Computed values

Q: What does r2SCAN give for V_O in low-density a-InGaZnO4 (5.24 g/cm³) (168-atom supercell, sample 5) (remark: a learned potential made the glass; not checked against measurements)?
A: The mean relative energy of all O-site configurations, each locally relaxed only, vs. the lowest-energy structure found, charge +2 is 1.96 eV and the standard deviation of the site-resolved energy over all O sites for q = +2, each only locally relaxed is 0.77 eV.